| crystal | space group | case | method | min. optical phonon freq. at Γ (imag. as negative) [1/cm] |
|---|---|---|---|---|
| Pd7In | #139 | +1% uniaxial deformation along [100] | HSE06 | 90.07 |